At the BEEF-vdW level, a neutral Mg vacancy (next to 4 Au, 6 Mg and 4 Zn) in Mg3Au2Zn [P4/mmm] (24-atom cell) shows a density of states within about 0.4 eV of the Fermi energy of 0.301 states/eV per atom.
According to r2SCAN meta-GGA, a copper dopant on a cobalt site ($\mathrm{Cu_{Co}}$) (next to 6 Fe and 2 Mn) in Co$_{6}$Fe$_{5}$Mn [C2/m, no. 12] (sublattice concentration 1/12) has a density of states within about 0.4 eV of the Fermi energy of 0.316 states/eV per atom, a spin polarization near E$_{F}$ of -12.53 %, a total magnetic moment per cell of 55.52 μ_B and a maximum atom-resolved spin moment of 3.465 μ_B.
According to HSE06 hybrid DFT, an aluminum dopant on a nickel site ($\mathrm{Al_{Ni}}$) in MgNiY$_{2}$ [P4/mmm, no. 123] (doped with 25% aluminum) has a density of states within about 0.4 eV of the Fermi energy of 0.574 states/eV per atom.
According to HISS, a neutral vacancy on the palladium sublattice ($\mathrm{V_{Pd}}$) in CaIn$_{5}$Pd [P4/mmm, no. 123] (cell size N$_{atoms}$ = 28) has a density of states within about 0.4 eV of the Fermi energy of 0.308 states/eV per atom.